We ran r2SCAN on Nd2CuO4-type La₂O₄Pd and found that its wavelength (dip in reflectance) is 650 nm and its reflectance (dip in reflectance) is 12 %.
We ran r2SCAN on Ga₆YZr₂ (P6/mmm, No. 191) and found that its wavelength (dip in reflectance) is 460 nm and its reflectance (dip in reflectance) is 45 %.